{"compound": "monocation [CuI(H2O)4]⁺ in water solution", "system": "square pyramidal, doublet", "method": "B3LYP-D4/C-PCM with no outer waters", "bond length from Cu to I [Å]": 2.626, "shortest bond length from Cu to water [Å]": 2.012, "longest bond length from Cu to water [Å]": 2.253}
{"compound": "aqueous [CuI(H2O)3]", "system": "distorted tetrahedral, singlet", "method": "B3LYP-D4/C-PCM with no outer waters", "bond length from Cu to I [Å]": 2.528, "shortest bond length from Cu to water [Å]": 2.218, "longest bond length from Cu to water [Å]": 2.229}